DFT results

We ran PBEsol on a rhombohedral ordered Cd0.2Hg0.8Te(11-20) slab (R3m) (4.6 Å film) and found that its conduction band minimum below the vacuum level is 3.7 eV.
We ran PBEsol on a freestanding sheet of litharge (PbO) (3 layers) and found that its conduction band minimum below the vacuum level is 2.5 eV.
When a rhombohedral ordered Ga0.5Al0.5Sb(11-20) slab (R3m) (8.7 Å film) is calculated with HSE06@PBE, the conduction band minimum below the vacuum level is 3.8 eV.
We ran PBEsol on a wurtzite MgTe(11-20) slab (P63mc) (4.6 Å film) and found that its conduction band minimum below the vacuum level is 3.1 eV.
We ran r2SCAN on a freestanding sheet of HfSnS3Se (remark: doubtful) and found that its conduction band minimum below the vacuum level is 6.2 eV.
When an orthorhombic ordered Ge0.5Si0.5O2(110) slab (C2221) (15.2 Å film) is calculated with vdW-DF2, the conduction band minimum below the vacuum level is 4.7 eV.
When the (110) surface of zinc-blende SiGe (F-43m) (11.7 Å film, hydrogen-capped) is calculated with rSCAN, the conduction band minimum below the vacuum level is 3.5 eV.
We ran r2SCAN+rVV10 on a freestanding sheet of InTe and found that its conduction band minimum below the vacuum level is 3.7 eV.
When a sheet of Ge2SSe (Pmc21) (2 layers) is calculated with LDA (remark: doubtful), the conduction band minimum below the vacuum level is 3.7 eV.
When an AlAs(110) slab (22.3 Å film) is calculated with RPBE, the conduction band minimum below the vacuum level is 4.1 eV. As measured, AlAs (zincblende, F-43m) has an electron affinity of 3.5 eV (298 K).
We ran PBEsol on the (010) surface of Nb2AsP (Pc) (14.5 Å film) and found that its conduction band minimum below the vacuum level is 4.0 eV.
We ran PBE on an orthorhombic ordered In0.5Ga0.5P(100) slab (Pmn21) (8.1 Å film) and found that its conduction band minimum below the vacuum level is 3.7 eV.